Simulation summary

Sr3Be2O5 in P21/c by r2SCAN -> electron density-of-states effective mass 0.46 m_e, Nc at 300 K 7.8e+18 cm⁻³, energy offset of the second conduction band from the first 0.59 eV, effective mass (holes) 3.0 m_e, hole DOS effective mass 3.7 m_e, effective density of states in the valence band at 300 K 1.8e+20 cm⁻³
CuTe2I in P21/c by r2SCAN+rVV10 -> avg. Bader charge (Cu) 0.29 e, avg. Bader charge (Te) 0.07 e, avg. Bader charge (I) -0.43 e